Computed values

HISS gives a neutral molybdenum-on-vanadium antisite defect (Mo_V) in Mo₄V₃ (space group #148) (cell size N_atoms = 28) a N(E) within ~0.4 eV of E_F of 0.526 states/eV per atom.
r²SCAN gives a (11-20) slab of O3-type sodium titanium disulfide (film thickness 13.9 Å) a mean nearest-neighbour distance of 2.494 Å, a film thickness t from the outermost nuclear positions of 12.78 Å and a separation of the closest pair of atoms of 2.307 Å.
r²SCAN+D3(BJ) predicts that a neutral vacancy on the oxygen sublattice (V_O) (site 3 of 8) in Sn₄CaSr₃O₁₂ (space group #6) (40-site supercell, all Δμ = 0 relative to the elemental phases) has a formation enthalpy of 4.8 eV.
HISS+SOC gives a freestanding sheet of Y₂OBr₂ (space group #12) (1L) (remark: doubtful: this k-mesh is coarse for a metal) a VBM depth below vacuum of 4.5 eV.
r²SCAN predicts that a (110) slab of AgBSe₂ (space group #122) (film thickness 8.0 Å) has a VBM depth below vacuum of 5.6 eV.
BEEF-vdW predicts that a rhodium-for-nickel substitution (Rh_Ni) in Al₁₀NiMo (space group #148) (1 in every 4 substituted) has a N(E) within ~0.4 eV of E_F of 0.485 states/eV per atom.
HSE06 gives a (110) slab of Ir₈BaP₄ (space group #87) (film thickness 7.3 Å) a work function φ of 5.3 eV.
HSEsol+SOC predicts that Li₄Au (space group #87) has a N(E) within ~0.4 eV of E_F of 0.295 states/eV per atom.
r²SCAN+D3(BJ) gives HfV2O6 (space group C2/m) a computed band gap of 0.7 eV.
PBEsol gives a (311) slab of c-silicon (H-capped slab of thickness 16.4 Å) an EA of 4.0 eV.
MACE-MPA-0 (machine-learned potential) gives a (101) slab of Nb₅Se₄ (space group #87) (film thickness 6.4 Å) a surface energy σ of 1.2 J/m2.
PET-OMat-S (machine-learned potential) predicts that scandium on a lattice site (Sc_Ir) in Ir (iridium) (space group #139) (1 in every 36 substituted) has an energy of substitution of -2.0 eV.